At the r2SCAN level, B at the Σ11 (113)[1-10] symmetric tilt grain boundary in bcc Mo (most stable site, one solute atom per 0.99 nm²) shows a shortest B-Mo distance from the solute of 2.20 Å, a q_Bader of the B solute of -1.14 e and a Voronoi atomic volume of segregated B of 10.5 Å^3.